First-principles data

triclinic CdHg5S6 in P1, Ag replacing Cd, 1 in 4 | SCAN+rVV10 | total spin moment per cell 0.999 Bohr magnetons | maximum spin magnetic moment on a single atom 0.217 Bohr magnetons
orthorhombic Fe3Ir (100) in Pmmn, 8.0 Å film | DFT-r2SCAN | magnetic moment 2.5 μB per atom
monoclinic Cd4HgS4Se in Cm | PET-MAD-S 1.6+D3(BJ) (machine-learned potential) | enthalpy of formation -0.7 eV atom⁻¹
La3IrAu in Cmcm, neutral H interstitial, 30-atom cell | r2SCAN+SOC | DOS near E_F (about ±0.4 eV) 0.848 states/eV per atom